Computed values

With r²SCAN, we obtain for Sr2CaSbCl3 in P4/mmm, no. 123 an effective mass of electrons of 0.47 m_0.

With PET-OMAD-S (machine-learned potential), we obtain for ordered AlP0.5As0.5 in Pmn2_1, no. 31 a shear modulus (VRH average) of 38.83 GPa, a Young's modulus E in the Hill approximation of 99.41 GPa, a Poisson's ratio (Hill) of 0.280, a Vickers hardness (empirical model) of 5.864 GPa, a longitudinal sound speed in the polycrystalline material of 6.435 km/s and a polycrystalline shear wave velocity of 3.557 km/s.

Calculations on ordered Pd2In0.5Ga0.5Al2 in C2/m, no. 12 (-2% uniaxial strain along [001]) with r²SCAN yield a distance from Ga to its farthest first-shell neighbor of 2.603 Å and a mean transverse normal strain of 0.622 %.

With rVV10, we obtain for Nb2SnS3Se3 in P3m1, no. 156 a bulk modulus of 42 GPa.

Calculations on ordered Ga0.75Al0.25As0.25Sb0.5P0.25 in Pm, no. 6 with GGA-PBEsol yield a bulk modulus of 63 GPa.

Calculations on the Hf-Nb-Mo compound HfNb2Mo in P4/mmm, no. 123 with LAK yield a calculated energy gap of 0.00 eV.

With MACE-MPA-0 (machine-learned potential), we obtain for scandium aluminum nitride (Sc2AlN) in P6_3/mmc, no. 194 a lowest optical phonon frequency at Γ (imaginary shown as negative) of 76.13 cm⁻¹.

With GGA-PBEsol, we obtain for Fe3GaAl2 in P4/mmm an electronic density of states near the Fermi level (within about 0.2 eV) of 1.086 states/eV per atom, a spin polarization around the Fermi energy of -70.93 % and a highest spin moment of any atom of 0.789 μ_B.

Calculations on CaRuO4F in C2/m, no. 12 with HISS (remark: doubtful) yield a calculated energy gap of 2.07 eV.

With GGA-PBEsol, we obtain for Li4HF3 in Pm-3m, no. 221 a static k value of 9.9.

Calculations on SiGeN2O in P1, no. 1 with HSE yield a calculated energy gap of 5.17 eV.

Calculations on aluminum tin oxide (AlSnO3) in P-31m, no. 162 with GGA-PBEsol yield an elastic stiffness coefficient c13 of 54.14 GPa, an elastic stiffness coefficient c33 of 158.6 GPa, an elastic stiffness coefficient c44 of 23.87 GPa, a Poisson's ratio (Hill) of 0.314, a longitudinal sound speed in the polycrystalline material of 6.054 km/s and a polycrystalline shear wave velocity of 3.154 km/s.

Calculations on NiNb2O6 (nickel(II) niobate) in C2/m, no. 12 with GGA-PBEsol yield a magnetic moment per atom of 0.22 μB/atom.

With r²SCAN, we obtain for Cd4BeTe5 in Imm2 a mass density of 5.624 g/cm³, a nearest-neighbor distance averaged over all atoms of 2.685 Å, a unit cell dimension a of 4.480 Å, a lattice constant b of 22.59 Å, a lattice constant c of 6.400 Å and an average distance from the Be site to its 4 nearest neighbors of 2.521 Å.

Calculations on calcium hafnium zirconium oxide (Ca3Hf2ZrO9) in Cmmm, no. 65 with HSE yield a V/N of 13.7 A^3/atom.

With vdW-DF2, we obtain for In2SSeTe in P21/m a V/N of 31.8 A^3/atom.